DFT results

According to r2SCAN meta-GGA, Ca substituting for Na in Cs2NaLiTe2 [P-4m2] (1 in 4) has a lattice constant a of 5.224 Å, a lattice constant c of 8.450 Å, a mean distance from the doped site to its 4 nearest neighbours of 3.031 Å and a change in volume per atom of 0.152 %. According to r²SCAN+SOC, the MoNb (100) surface [P4/nmm, #129] (d_slab = 6.8 Å) has a work function of 4.57 eV.